- clean Mo(110) surface, reaction Al(iBu)3 → Al(iBu)2* + iBu* (Al(iBu)3 = triisobutylaluminium), surface cell area 1.54 nm², p = 10 Pa: transition-state theory on rev-vdW-DF2//r²SCAN+rVV10 (remark: this method missed its lab check on sticking probabilities) log10 of the net turnover frequency in s⁻¹ at 150 °C, neglecting competing reactions 4.3, log10 of the net turnover frequency in s⁻¹ at 250 °C, neglecting competing reactions 4.2, log10 of the net turnover frequency in s⁻¹ at 350 °C, neglecting competing reactions 4.2, log10 of the net turnover frequency in s⁻¹ at 450 °C, neglecting competing reactions 4.1
- reaction SiH3N(CH3)2(g) + SiH4(g) → Si2H6(g) + HN(CH3)2(g): r²SCAN-D4//ωB97X-D3(BJ) (remark: not checked against measurements) 298 K activation enthalpy for the singlet channel measured from the separated-reactant asymptote 159.4 kJ/mol